Simulation summary

low-density a-InGaZnO4 (ρ = 4.75 g/cm³), O atom (neighbours Ga at 1.85 Å (which has 4 O), Ga at 1.89 Å (3 O), In at 2.21 Å (5 O), In at 2.58 Å (5 O); 3.02 Å from the defect) at interstitial H (charge -1; as H on metal; nearest metals Ga at 1.5 Å, Ga at 3.2 Å and In at 4.0 Å)
functional: r²SCAN
remark: not checked against measurements; a learned potential made the glass; usually not the lowest form at this charge; without the cell's charged background, about 0.2 eV higher per unit of positive charge; with the core hole its sign may differ
initial-state contribution to the O 1s binding energy shift from the average over O atoms in the defect-free film: 0.09 eV
O 1s BE shift (initial state only, same atom, defective minus pristine): 0.82 eV